1. clean (110)-oriented RuAl surface, C atom (in C14H17Ru; bonded to H, 2 C and Ru, and to Ru of the surface) of reacted Ru(EtCp)2 (split into C14H17Ru (on Al and Ru) and H (on Ru)), adsorbate coverage of 1.00 per nm²: PBEsol ΔSCF on r2SCAN+rVV10 geometries (remark: not checked against measurements; other products may be lower) core-level C 1s binding-energy shift (relative to C bonded to H, 2 C and Ru in gaseous Ru(EtCp)2, 1.43, 1.43 and 2.18 Å from its heavy neighbours, after adding the adsorbate-free surface's work function) -0.55 eV
2. otherwise H-covered Si(110), reaction SiH2Cl2(g) → SiH2Cl* + Cl* (dissociative adsorption; SiH2Cl goes to the Ge atom and Cl to the Si atom) at two bonded surface atoms (bare Si and bare Ge), 1.25 nm² cell: rev-vdW-DF2//r2SCAN+rVV10 (remark: not checked against measurements) adsorption energy before reaction (negative if bound) -0.35 eV, reaction energy (from the separated reactants to the product) -1.80 eV
3. clean (110) facet of W, reaction Mo(NtBu)2(NMe2)2 → Mo(NtBu)2(NMe2)* + NMe2* (Mo(NtBu)2(NMe2)2 = bis(tert-butylimido)bis(dimethylamido)molybdenum) at a full inhibitor layer of 3-hexyne (bound by hexyne → C6H9* + ½ H2; 3.4 per nm²), A = 1.48 nm² per cell: r2SCAN+rVV10 (remark: not checked against measurements; a higher saddle may lie on the way) transition-state energy (relative to the separated reactants) 3.25 eV, activation barrier (from the adsorbed state) 4.10 eV, shift of the transition-state energy by the inhibitor (inhibited less uninhibited surface, each at its best site) 8.69 eV
4. Sc + Ni system (two neutral atoms in free space), lowest potential curve found, separated-atom asymptote set to zero: scalar-relativistic LDA (remark: not checked against measurements) interaction energy (1.8 Å apart) -4.557 eV
5. Si-terminated fluorite NiSi2(111) / 4 atomic planes of hcp Ru(0001) / Si-terminated fluorite NiSi2(111) junction, layers given from bottom to top, coincidence supercell of 7:13:7 surface cells, strain ≤ 2.2%, close-packed directions rotated by 5° then 5° from one crystal to the next, both leads in the same orientation: r2SCAN + Landauer transport (remark: this method missed its lab check on sharp joins of pure metals; an idealized interface) specific resistance 4.05 fΩ m², mean electron reflection probability 71.0 %, Landauer conductance per area 0.1755 ×10¹⁵ S/m²
6. 3C-SiC (F-43m), (N_{C} + v_{C}) complex, 3C polytype, charge 0, spin 1/2, about Cs symmetry, nucleus: N with 3 Si at 1.79 to 1.80 Å, part of the defect, 3.63 Å from the atom with the most spin: HSE06 net p spin on the atom (in its PAW sphere) -0.004 electrons
7. c-BN, point defect In_{B}, neutral, defect concentration 1 × 10²⁰ cm⁻³: PBEsol (partly with r2SCAN force constants) + T-matrix and Boltzmann transport (remark: the same calculation in r2SCAN missed its lab check; from a small supercell, whose images affect the defect strongly) reduction of the lattice thermal conductivity at 300 K 64 %, added thermal resistivity at 300 K 2.1 m K/kW
8. the aqueous cleavage of the Ge-Ge bond of GeH(OH)2-GeH3 (a cluster model of germanium) by water, 3 further explicit waters, in pure water, direct path with no adduct: r2SCAN-D4/SMD//B3LYP-D4 (remark: this method missed its lab check; ωB97M-V's barriers for Ge and SiGe are far above those from measured etch rates) Gibbs energy barrier at 25 °C (largest rise from the reactants or any minimum reached first) 132.5 kJ/mol, log10 of the Eyring rate per bond in s⁻¹ (25 °C, in pure water) -10.4
9. gaseous CuFCl, name: chlorofluorocopper: B2GP-PLYP-D3(BJ)//ωB97X-D3(BJ) (remark: not checked against measurements) vertical electron affinity 4.35 eV, adiabatic electron affinity 4.38 eV, anion vertical detachment energy 4.53 eV
10. clean (0001) facet of Ru, reaction iPrOH → C3H7O* + H* (by C-H scission; iPrOH = isopropanol), A = 1.01 nm², P = 10 Pa: transition-state theory on r2SCAN+rVV10 (remark: this method missed its lab check on sticking probabilities; assumes that the H is carried off) log10 of the net rate per site in s⁻¹, ignoring competing reactions (150 °C) 4.5, log10 of the net rate per site in s⁻¹, ignoring competing reactions (250 °C) 4.4, log10 of the net rate per site in s⁻¹, ignoring competing reactions (350 °C) 4.1, log10 of the net rate per site in s⁻¹, ignoring competing reactions (450 °C) 3.7
11. an O vacancy near the interface of SiO2 on Si(001) under 1.5% biaxial tension, 0.3 Å into the Si from interface 1, at a site bonded to 2 Si: TASK (remark: one site in one model; shallow levels aren't counted) stable charge across the gap of Si 0.00 e
12. gas-phase reaction Rh(iPr-amd)(chd) → Rh(chd) + iPr-amd, chd: 1,3-cyclohexadiene, iPr-amd: N,N'-diisopropylacetamidinato: PBE0-D3(BJ) Rh-N distance to the leaving ligand in the reactant 2.083 Å, total Wiberg-Mayer bond order to the leaving ligand 0.84, Bader charge on the leaving ligand in the reactant -0.45 e, electronic dissociation energy to unrelaxed fragments 458 kJ/mol